At the r2SCAN+SOC level, ordered InTe0.5S2.5 (space group P1, #1) shows a spin splitting of the valence band of 30 meV, a conduction band spin-splitting energy of 89 meV and a SOC-induced spin-splitting parameter α (conduction band) of 0.72 eV Å.